{"compound": "amorphous Al2O3 film surface with an areal OH density of 7.2/nm²", "system": "MoCl5 adsorbed on a full inhibitor layer of (dimethylamino)dimethyl(3,3,3-trifluoropropyl)silane (bound by SiMe2(C2H4CF3)(NMe2) + H* → SiC5H10F3* + C2H7N; 1.8 per nm²), simulation cell cross-section 1.11 nm²", "method": "transition-state theory on optB88-vdW//r2SCAN+rVV10", "remark": "not checked against measurements; one patch of a glass that a learned potential made; the slab has a lower form; with estimated vibrations", "log10 of the rate constant of molecular desorption in s⁻¹ (250 °C)": 11.3}
{"compound": "amorphous HfO2 film surface with an areal OH density of 6.7/nm²", "system": "tetrakis(dimethylamido)hafnium adsorbed on a full inhibitor layer of butyltrihydroxysilane (bound by Si(nBu)(OH)3 + OH* → SiC4H11O3* + H2O; 4.2 per nm²), simulation cell cross-section 1.19 nm²", "method": "optB88-vdW//r2SCAN+rVV10", "remark": "not checked against measurements; one patch of a glass that a learned potential made; the reference layer relaxed to a lower form", "molecular adsorption energy (negative if bound) [eV]": -1.00}